Computed values

crystal, symmetry, case, method, remark, result
Ni2Si, P-62m, "(10-10) surface, film thickness 16.6 Å", DFT (r2SCAN), -, density of states N(E) averaged over approximately E_F ± 0.2 eV 0.445 states/eV per atom
ZrTeSe4, P2/m, "Hf replacing Zr (HfZr), 1 out of 4", rev-vdW-DF2, -, lowest photon energy hν with α ≥ 10 μm⁻¹ 1.248 eV; optical reflectance for 589 nm light 50.47 %; n at 589 nm 4.072; imaginary part of the refractive index at 589 nm 2.675; n at 193 nm 1.223; imaginary part of the refractive index at 193 nm 1.655
Pd2SeS, P42, -, DFT (r2SCAN), doubtful: the gap is so narrow that the bands may be crossed or inverted, calculated E_gap 0.02 eV
tetragonal scheelite NbLuO4, -, "(001) surface, film thickness 10.7 Å", rev-vdW-DF2, -, calculated minimum direct energy gap 3.648 eV
SnIn2SiO6, P31m, -, BLYP, -, InSiO3–InSnO3 mixing energy (P-31m endmembers as reference) -21.94 meV/atom
Ga8PAs7, R3, "Ge replacing Ga (GeGa) (site 2 of 4), 1 out of 16", DFT (PBEsol), doubtful: it includes the strain energy of another functional's geometry, substitutional energy 0.88 eV
Co2NiCu3, P3m1, "(11-20) surface, 6.2 Å film", DFT (r2SCAN), -, γ_surf 2.14 J/m^2
Ti3HfSi4, Pmc21, -, r²SCAN+rVV10, -, density of states N(E) averaged over approximately E_F ± 0.4 eV 0.346 states/eV per atom
MgAu5Al, P4/mmm, "neutral Au vacancy (11-fold site), 28-atom cell, from the pure elements", PET-OMat-S (machine-learned potential), -, formation energy E_f 0.89 eV
Bi2CuTi4, I4/mcm, "(100) surface, film thickness 10.5 Å", HISS, -, work function 4.36 eV
Rh2SrO6, P-31m, "(11-20) surface, film thickness 7.8 Å", DFT (r2SCAN), -, γ_surf 1.10 J/m^2
Hg3Mg2CaO6, C2/m, -, MACE-MPA-0+D3(BJ) (machine-learned potential), -, "polycrystalline shear modulus in the Voigt-Reuss-Hill approximation 26.89 GPa; VRH-averaged elastic modulus E 73.24 GPa; highest Γ-point phonon frequency of the simulation cell 665.1 cm-1; MgHgO2–CaHgO2 mixing energy (R-3m endmembers as reference) 3.044 meV/atom; ν_VRH 0.362; speed of sound (longitudinal, polycrystalline) 4.092 km s⁻¹"